DFT results

With r2SCAN+U, we obtain for Na3Mn2SbO6 in C2/m a highest lattice vibrational frequency of 612 cm⁻¹, a zone-center wavenumber ν_LO of the highest longitudinal mode of 612 cm⁻¹, a mean phonon frequency of 310 cm⁻¹, a Debye temperature from the mean phonon frequency of 594 K, a largest phonon band gap of 0 cm⁻¹ and a phonon zero-point energy E_ZP of 57.6 meV atom⁻¹.

Calculations on AgZn2MnSe4 in I-42m with r2SCAN yield a highest lattice vibrational frequency of 257 cm⁻¹, a mean phonon frequency of 139 cm⁻¹, a Debye temperature from the mean phonon frequency of 267 K, a largest phonon band gap of 17 cm⁻¹, a phonon zero-point energy E_ZP of 25.9 meV atom⁻¹ and a constant-volume specific heat (Cv, 298 K) of 0.313 J/g·K.